Simulation summary

isolated neutral Lu–Ta atom pair, lowest electronic state found by scalar-relativistic r2SCAN -> energy of the next electron configuration found above the lowest (2 Å apart) 0.42 eV, energy of the next electron configuration found above the lowest (2.2 Å apart) 0.11 eV
isolated neutral Re–Ir atom pair, lowest electronic state found by scalar-relativistic r2SCAN -> energy of the next electron configuration found above the lowest (1 Å apart) 0.13 eV, energy of the next electron configuration found above the lowest (1.1 Å apart) 0.24 eV, energy of the next electron configuration found above the lowest (1.2 Å apart) 0.44 eV, energy of the next electron configuration found above the lowest (1.3 Å apart) 0.01 eV, energy of the next electron configuration found above the lowest (1.4 Å apart) 0.07 eV, energy of the next electron configuration found above the lowest (1.5 Å apart) 0.05 eV